Simulation summary

formula	case	theory	remark	result
amorphous In-Ga-Zn oxide (In:Ga:Zn = 1:2:1)	hydroxyl's O at an O vacancy holding two H (charge +2)	HSE06 on r²SCAN geometries	such values missed their lab check; a learned potential made the glass; some sites include a lasting rearrangement of the glass	¹⁷O NMR quadrupolar coupling magnitude abs(C_Q), averaged over 8 sites 5.83 MHz; ¹⁷O C_Q magnitude (min of 8 sites) 4.29 MHz; maximum magnitude of the ¹⁷O quadrupolar coupling constant C_Q over 8 sites 6.76 MHz; 1σ scatter of absolute ¹⁷O C_Q values over 8 sites 0.74 MHz
amorphous ternary oxide containing indium and zinc in a mole ratio of 1 to 3	O atom (of those within 4 Å) whose 1s level changes most at an O vacancy (charge 0)	r²SCAN	such values missed their lab check; a learned potential made the glass; most sites may ionize in a larger cell; some sites aren't minima in HSE06; some sites include a lasting rearrangement of the glass	¹⁷O NMR quadrupolar coupling magnitude abs(C_Q), averaged over 27 sites 2.58 MHz; ¹⁷O C_Q magnitude (min of 27 sites) 0.86 MHz; maximum magnitude of the ¹⁷O quadrupolar coupling constant C_Q over 27 sites 4.23 MHz; 1σ scatter of absolute ¹⁷O C_Q values over 27 sites 0.77 MHz; mean magnitude of the ¹⁷O quadrupolar coupling constant C_Q over the 3 sites coordinated by 2 In and 2 Zn 3.27 MHz; mean magnitude of the ¹⁷O quadrupolar coupling constant C_Q over the 4 sites coordinated by 3 In and 1 Zn 2.79 MHz
amorphous ternary oxide containing indium and zinc in a mole ratio of 1 to 2	O atom (of those within 4 Å) whose 1s level changes most at an O vacancy holding one H (charge -1; with two electrons trapped on metals)	LAK on r²SCAN geometries	such values missed their lab check; a learned potential made the glass; most sites may ionize in a larger cell; some sites include a lasting rearrangement of the glass; most sites are probably less stable than at charge +1	mean magnitude of the ¹⁷O quadrupolar coupling constant C_Q over the 6 sites coordinated by 1 In and 3 Zn 2.41 MHz; average absolute quadrupolar coupling constant C_Q of O-17, 3 sites bonded to 4 Zn 2.34 MHz
amorphous In-Ga-Zn oxide (In:Ga:Zn = 1:3:2)	O atom (of those within 4 Å) whose 1s level changes most at an O vacancy (charge 0)	LAK on r²SCAN geometries	such values missed their lab check; a learned potential made the glass; some sites include a lasting rearrangement of the glass	¹⁷O NQCC magnitude abs(C_Q), averaged over the 4 sites where it is bonded to 1 In, 2 Ga and 1 Zn 2.38 MHz; ¹⁷O NQCC magnitude abs(C_Q), averaged over the 3 sites where it is bonded to 1 In, 1 Ga and 1 Zn 4.74 MHz
amorphous InGaZnO4 (cooled at 3 K/ps)	hydroxyl's O at interstitial H (charge +1)	HSE06 on r²SCAN geometries	such values missed their lab check; a learned potential made the glass; some sites include a lasting rearrangement of the glass	mean magnitude of the ¹⁷O quadrupolar coupling constant C_Q over the 4 sites coordinated by 1 In and 1 Ga 5.53 MHz
amorphous ternary oxide containing indium and zinc in a mole ratio of 1 to 1	O atom (of those within 4 Å) whose 1s level changes most at an O vacancy (charge 0)	r²SCAN	such values missed their lab check; a learned potential made the glass; some sites may ionize in a larger cell; some sites aren't minima in HSE06; some sites include a lasting rearrangement of the glass	¹⁷O NMR quadrupolar coupling magnitude abs(C_Q), averaged over 25 sites 2.51 MHz; ¹⁷O C_Q magnitude (min of 25 sites) 1.14 MHz; maximum magnitude of the ¹⁷O quadrupolar coupling constant C_Q over 25 sites 5.20 MHz; 1σ scatter of absolute ¹⁷O C_Q values over 25 sites 0.84 MHz; mean magnitude of the ¹⁷O quadrupolar coupling constant C_Q over the 10 sites coordinated by 2 In and 2 Zn 2.62 MHz; mean magnitude of the ¹⁷O quadrupolar coupling constant C_Q over the 3 sites coordinated by 3 In and 1 Zn 1.69 MHz
amorphous ternary oxide containing indium and gallium in a mole ratio of 3 to 1	hydroxyl's O at interstitial H (charge +1)	r²SCAN	such values missed their lab check; a learned potential made the glass; some sites aren't minima in HSE06; some sites include a lasting rearrangement of the glass	¹⁷O NMR quadrupolar coupling magnitude abs(C_Q), averaged over 33 sites 5.31 MHz; ¹⁷O C_Q magnitude (min of 33 sites) 3.54 MHz; maximum magnitude of the ¹⁷O quadrupolar coupling constant C_Q over 33 sites 6.87 MHz; 1σ scatter of absolute ¹⁷O C_Q values over 33 sites 0.89 MHz; mean magnitude of the ¹⁷O quadrupolar coupling constant C_Q over the 9 sites coordinated by 2 In and 1 Ga 5.20 MHz; average absolute quadrupolar coupling constant C_Q of O-17, 17 sites bonded to 3 In 5.13 MHz